niobium selenide (NbSe<sub>2</sub>) (Pa-3, #205)
functional: r²SCAN+D3(BJ)
density: 6.470 g/cm³
mean distance to the nearest neighbour: 2.610 Å
lattice constant a: 6.362 Å
shortest distance from Nb to another atom: 2.610 Å
measured: NbSe2 (P63/mmc): density 6.3 g/cm³

IrRhZnAl intermetallic (P-43m, #215)
functional: AM05
remark: doubtful: it includes the strain energy of another functional's geometry
energy relative to the F-43m order: -4.614 meV/atom

As<sub>2</sub>Ga<sub>2</sub>Se<sub>3</sub>Te<sub>3</sub> (P2/m, #10), uniaxial [010] strain of -0.5%
functional: r2SCAN
lattice constant a: 6.749 Å
lattice constant b: 3.891 Å
lattice constant c: 10.12 Å
density: 5.814 g/cm³
mean distance to the nearest neighbour: 2.666 Å
shortest distance from Te to its first shell of neighbours: 2.702 Å

MnRhAu intermetallic (P4/nmm, #129)
functional: rMS-RPBEl
computed band gap: 0.00 eV

osmium thallium bromide (OsTlBr<sub>6</sub>) (R-3m, #166), uniaxial [11-20] strain of +1.5%
functional: r2SCAN
lattice constant c: 8.499 Å
density: 5.608 g/cm³
mean distance to the nearest neighbour: 2.589 Å
shortest distance from Br to its first shell of neighbours: 2.466 Å
longest distance from Br to its first shell of neighbours: 2.468 Å

Ruddlesden-Popper Ba<sub>2</sub>O<sub>4</sub>Zr, under +1.5% shear between [001] and [100]
functional: SevenNet-l3i5 (machine-learned potential)
energy relative to the unstrained cell: 0.589 meV/atom
shear stress: 0.716 GPa

HfZnPd<sub>6</sub> intermetallic (P4/mmm, #123)
functional: PBEsol+DMFT
largest lasting moment of a d shell in the paramagnet: 0.043 μB
largest instantaneous moment of a d shell: 0.557 μB
mass enhancement of the quasiparticles: 1.015

AsGa<sub>4</sub>P<sub>3</sub> (I-42m, #121)
functional: PET-OMat-S (machine-learned potential)
formation energy: -0.39 eV/atom

C6H18Si2Te (C2/c)
functional: SG4
computed smallest direct gap: 4.123 eV

NPY<sub>2</sub> (P4/nmm, #129), at a pressure of 2 GPa
functional: PBEsol
density of states within about 0.2 eV of the Fermi level: 0.119 states/eV per atom

NiAgCu<sub>2</sub>Al<sub>6</sub> intermetallic (P3m1, #156)
functional: r²SCAN+rVV10
computed band gap: 0.00 eV

Zr<sub>4</sub>InBi intermetallic (Cmmm, #65)
functional: r2SCAN
lattice constant a: 5.306 Å
lattice constant b: 9.852 Å
lattice constant c: 5.292 Å
density: 8.267 g/cm³
mean distance to the nearest neighbour: 3.098 Å
shortest distance from Zr to its first shell of neighbours: 3.093 Å

TiPdPb intermetallic (F-43m, #216)
functional: PET-OMat-S+D3(BJ) (machine-learned potential)
bulk modulus: 127 GPa

HfPo (P6<sub>3</sub>/mmc, #194)
functional: PET-MAD-S 1.6 (machine-learned potential)
bulk modulus: 86 GPa

BaCa<sub>2</sub>Zn<sub>11</sub> intermetallic (Immm, #71), under +2.25% shear between [001] and [100]
functional: HISS
computed band gap: 0.00 eV

Ba<sub>2</sub>BiLi<sub>2</sub>P (P-6m2, #187)
functional: HSE06
volume: 29.2 Å³/atom

ScPtAuAl intermetallic (F-43m, #216)
functional: HSEsol+SOC
computed band gap: 0.00 eV

P3-NaS<sub>2</sub>V, uniaxial [11-20] strain of +2%
functional: r2SCAN
remark: not the ground state
magnetic moment: 0.50 μB/atom

In<sub>5</sub>N<sub>2</sub>P<sub>2</sub>Sb (R3m, #160)
functional: SevenNet-0 (machine-learned potential)
volume: 23.3 Å³/atom

Ag<sub>2</sub>Cu<sub>2</sub>InSc<sub>2</sub>Sn (P-4m2, #115)
functional: PBEsol
bulk modulus: 106 GPa

Mg<sub>8</sub>O<sub>16</sub>Si<sub>3</sub>Ti (Pm, #6)
functional: SOGGA
hole mass (harmonic mean over directions): 2.082 m_e

aluminum boride (AlB<sub>2</sub>) (P6/mmm, #191), uniaxial [1-100] strain of -2%
functional: HSE12
density of states within about 0.2 eV of the Fermi level: 0.102 states/eV per atom
energy relative to the unstrained cell: 6.187 meV/atom
uniaxial stress, positive in tension: -11.43 GPa

calcium cadmium arsenide (Ca<sub>3</sub>Cd<sub>2</sub>As<sub>4</sub>) (C2/m, #12)
functional: PET-OMat-S (machine-learned potential)
remark: without LO-TO splitting
highest zone-center phonon: 205 cm-1

Ir3In4 (R-3m)
functional: PBEsol
lattice constant a: 4.514 Å
lattice constant c: 21.79 Å
density: 13.42 g/cm³
mean distance to the nearest neighbour: 2.717 Å